| formula | symmetry | functional | result |
|---|---|---|---|
| BiSb2Se5 | C2/m | r2SCAN+rVV10 | mean atomic volume 28.1 Å3/atom |
| La5Rh3Se2 | P-3m1 | derived from ABINIT (r2SCAN) and from the RPA on formation and cohesion (on r2SCAN's orbitals) | formation energy difference (RPA − DFT) 0.16 eV per atom |